Calculated properties

- α-quartz SiO2 (space group P3221), Tc on Si's site, charge -1, spin 2, about C2 symmetry, nucleus: Si with 4 O at 1.57 to 1.63 Å, 3.29 Å from the atom with the most spin, mean of 2 alike: HSE06 atomic spin population (Voronoi partitioning) 0.014 electrons, atomic s spin population ρ$_s$ (PAW sphere) 0.004 electrons, p-orbital spin population in the atom's PAW sphere 0.006 electrons, d-projected spin magnetization within the atom's PAW sphere 0.004 electrons
- BN (space group F-43m), C on N's site next to Mg on B's site, in its lowest form at each charge: HSE06 (remark: not checked against measurements) algebraically smallest eigenvalue of P$_{ij}$, the elastic dipole tensor, in the 0 charge state (positive if the crystal expands) 20.7 eV, middle principal value of the elastic dipole tensor P$_{ij}$ at q = 0 (positive = expands the crystal) 30.6 eV, P$_1$ in the 0 charge state (elastic dipole principal values ordered P$_1$ ≥ P$_2$ ≥ P$_3$, positive for dilatation of the crystal) 30.6 eV
- Si (space group Fd-3m), interstitial Na at the perfect 60° dislocation, Burgers vector 1/2⟨110⟩, line along ⟨110⟩, glide plane (111), core structure: glide set, with a 5/7 ring and its core atoms paired along the line, one defect per 15.4 Å of line: r2SCAN distance between Na and its closest neighboring atom at the core, charge +1 2.81 Å, Löwdin charge on Na at the dislocation core in charge state +1 0.77 e, lowest-energy site to core center distance (q = +1) 0.9 Å, percentage excess in Voronoi volume, in the pristine core, at its preferred site in charge state +1 6.6 %
- the reactant complex of the gas-phase protolysis VCl4 + (CH3)3CNH2 → V((CH3)3CNH)Cl3 + HCl, doublet: ωB97X-D3(BJ) H-Cl internuclear distance for the bond formed in going from reactants to products 2.62 Å, MBO of the H–Cl bond that forms in the reaction 0.02
- amorphous Ga-Zn mixed oxide with a molar Ga-to-Zn ratio of 2:1, Ga atom (bonded to 5 O; 3.46 Å from the defect) at interstitial H (charge -1; as H on metal; nearest metals Zn at 1.6 Å, Ga at 1.9 Å, Ga at 2.9 Å, Ga at 2.9 Å and Ga at 3.0 Å): HSE06 on r2SCAN geometries (remark: such values missed their lab check; a learned potential made the glass; usually not the lowest form at this charge; the sign means little, as η is near 1) ⁷¹Ga quadrupole coupling constant (C_Q) -10.2 MHz
- amorphous Si3N4 with 4.3 F and 4.3 NH per nm², etch step (*N)SiF3 + ClF3(g) → *N(ClF2) + SiF4(g) (ClF3 breaking the last Si-N back bond; once the site has reacted with 2 HF), at the Si that starts bonded to F at 1.57, F at 1.58, F at 1.58 and N at 1.67 Å, whose 1.67 Å bond breaks, 1.16 nm² cell: r2SCAN+rVV10 (remark: one patch of a glass that a learned potential made; one site of one small amorphous model; the surface is metastable, as it has a lower form) E$_{HOMO}$ − E$_{vac}$ of the slab before reaction -6.19 eV, lowest unoccupied level of the slab relative to the vacuum level before reaction -1.97 eV
- diffusion of the Al self-interstitial along the (112)[1-10] symmetric tilt grain boundary in θ-CuAl2: r2SCAN (remark: not checked against measurements; the defect's lowest form includes an antisite, and might come apart) migration energy along [1$\bar{1}$0] 1.10 eV
- an N dangling bond (backed by two Si) near the interface of Si3N4 on the polar faces of Al0.25Ga0.75N, 4.8 Å into the amorphous Si3N4 from interface 2, the N face, (000-1), of Al0.25Ga0.75N against Si3N4, total charge 0, reaction: N-H → bare N + H on a nearby anion: HISS (remark: one path at one site in one model; not checked against measurements) barrier for the forward reaction 0.28 eV, E$_a$,rev 0.49 eV, energy difference between final and initial states, E$_f$ − E$_i$ -0.21 eV
- CHC(O)CHC(CH)O* on Ir(100): rev-vdW-DF2 q$_{ads}$ (Bader) -1.04 e, adsorption-induced work function change at a coverage of one adsorbate per 1.19 nm² -0.42 eV, highest-frequency harmonic mode of the adsorbate 3073 1/cm
- bare InP(110), Si atom (in Cl3Si; bonded to 3 Cl, and to P of the surface) of reacted SiCl4 (split into Cl3Si (on P) and Cl (on In)), coverage 0.68 per nm²: PBEsol ΔSCF on r2SCAN+rVV10 geometries (remark: not checked against measurements; other products may be lower) XPS chemical shift of Si 2p3/2 vs. Si bonded to 4 Cl in SiCl$_4$(g) -2.32 eV
- amorphous Ga-Zn mixed oxide with a molar Ga-to-Zn ratio of 5:1, O atom (bonded to 2 Ga and 1 Zn; 3.73 Å from the defect) at interstitial H (charge +1; as a hydroxyl; nearest metals Ga at 2.4 Å, Ga at 2.5 Å, Ga at 2.5 Å, Zn at 3.0 Å and Ga at 3.1 Å): HSE06 on r2SCAN geometries (remark: such values missed their lab check; a learned potential made the glass) ¹⁷O quadrupolar coupling constant C_Q 6.00 MHz
- monoclinic ZrO2 (space group P21/c), Sr on Zr's site next to Ta on Zr's site, charge 0, spin 1/2, about C1 symmetry, nucleus: Zr with 7 O at 2.04 to 2.24 Å, 3.13 Å from the atom with the most spin: DD-PBE0 on HSE06 geometries (remark: this charge is never the stable one; the isotropic part is numerically unsure by about 3 MHz; the isotropic part lacks core polarization) isotropic hyperfine parameter a for zirconium-91 4.17 MHz
- gas-phase ion-pair formation e⁻ + Ni(Me-amd)2 → Ni(Me-amd)⁺ + Me-amd⁻ + e⁻, Me-amd: N,N'-dimethylacetamidinato: B2GP-PLYP-D3(BJ)//ωB97X-D3(BJ) (remark: not checked against measurements) thermodynamic energy threshold E$_{thr}$ at 0 K 8.10 eV
- O-covered W(110) (0.50 ML, threefold sites, 2×1), Cl atom (in Cl3Hf; bonded to Hf, and to W of the surface) of reacted HfCl4 (split into Cl3Hf (on O and W) and Cl (on W)), surface coverage 0.88 nm⁻²: r2SCAN ΔSCF on r2SCAN+rVV10 geometries (remark: not checked against measurements; other products may be lower) Cl 2p3/2 binding energy shift relative to Cl bonded to Hf in gas-phase HfCl$_4$ (work function of the adsorbate-free surface added) -2.03 eV, Cl 2p3/2 BE shift, initial-state part (adsorbate-free surface WF added, reference: Cl bonded to Hf in gas-phase HfCl$_4$) 0.46 eV, Cl 2p3/2 BE shift due to final-state effects, referenced to Cl bound to Hf in HfCl$_4$ vapor (WF of the adsorbate-free surface added to the BE) -2.49 eV
- HfF4 adsorbed on Si-terminated HfSi(210) (axes b < c < a): optB88-vdW//rev-vdW-DF2 (remark: the same calculation in rev-vdW-DF2 missed its lab check on binding energies) harmonic Gibbs free energy of adsorption at 10 Pa and 200 °C -1.00 eV, harmonic Gibbs free energy of adsorption at 10 Pa and 300 °C -0.73 eV, harmonic Gibbs free energy of adsorption at 10 Pa and 400 °C -0.46 eV
- Si–Si bond cleavage in the SiGe cluster model SiF$_3$-Si(SiH$_3$)$_2$GeH$_3$ by HF$_2$⁻ in aqueous solution, with 3 extra explicit water molecules and 1 M etchant, via an associative route: PBE0-D3(BJ)/SMD//B3LYP-D4 (remark: this method missed its lab check; the change with temperature is unreliable) per-bond log10 TST rate (rate in s⁻¹) for 1 M etchant at T = 80 °C 6.7